Calculated properties

According to r2SCAN on HSE06 geometries, La on Zr's site next to Ta on Zr's site in monoclinic ZrO2 (P21/c) (charge +1, spin 1/2, about C1 symmetry, nucleus: Ta with 7 O at 1.90 to 2.33 Å, part of the defect, 2.12 Å from the atom with the most spin) (remark: transition-metal guests' couplings missed their lab check; a lower, rearranged state exists; the isotropic part lacks core polarization; in a test radical the isotropic part was over 25% off the all-electron value) has a ¹⁸¹Ta anisotropic hyperfine parameter b (A∥ = a + 2b) of 2.63 MHz.